Computed values

Mg3Cd3Se5Te in P3m1, As substituting for Se (site 5 of 5), 1 in 20 by hybrid DFT (HSE06) → calculated widest gap in the density of states around EF 1.179 eV, calculated HOMO-LUMO energy gap ΔEHL 0.000 eV, largest local spin magnetic moment μ_spin 0.372 μB